First-principles data

| Formula | Space group | Method | Remark | Formation energy [eV per atom] |
|---|---|---|---|---|
| monoclinic Na3Cr3VO8 | C2/m | PBE+U | - | -2.3 |
| monoclinic B3Al2As5 | C2 | PBE+D3(BJ) | doubtful: it includes the strain energy of another functional's geometry | 0.0 |